Calculated properties

Compound & Space group & Case & Theory & Transition-state energy for splitting H2S by a learned potential, which relaxed the structures [eV] & Adsorption energy of whole H2S by a learned potential, which relaxed the structures [eV] & Energy of H2S's fragments side by side by a learned potential, which relaxed the structures [eV] \\
\hline
PtPb$_2$ & Fm$\bar{3}$m, cubic & (110) surface & PET-MAD & -0.11 & -0.54 & -0.80 \\